Calculated properties

Task: estimate the r2SCAN+rVV10 result for C17H18FeO [P1, No. 1].
Answer: n(O 2p) per atom summed over filled states 4.6 and O 2p-band center vs. VBM (occupied states) -4.38 eV

Task: estimate the r²SCAN result for PtMg11Sr [C2/m, No. 12].
Answer: n(Pt 5d) per atom summed over filled states 9.5 and E_F-referenced center of mass of the occupied Pt 5d partial DOS -3.22 eV

Q: What does r2SCAN+U give for Ta4MnBa3O15 [P4/mbm, No. 127]?
A: The n(Ba 5p) per atom summed over filled states is 5.9, the Ba 5p-band center vs. VBM (occupied states) is -11.11 eV, the n(Mn 3d) per atom summed over filled states is 4.8, the Mn 3d-band center vs. VBM (occupied states) is -4.32 eV, the n(Ta 5d) per atom summed over filled states is 2.3 and the Ta 5d-band center vs. VBM (occupied states) is -4.49 eV.

Q: What does r2SCAN+rVV10 give for BiIn4SnS8 [R3m]?
A: The n(Bi 6s) per atom summed over filled states is 2.0, the E_F-referenced center of mass of the occupied Bi 6s partial DOS is -11.34 eV, the n(Bi 6p) per atom summed over filled states is 2.1, the n(In 5s) per atom summed over filled states is 1.0, the E_F-referenced center of mass of the occupied In 5s partial DOS is -6.95 eV and the n(In 5p) per atom summed over filled states is 1.5.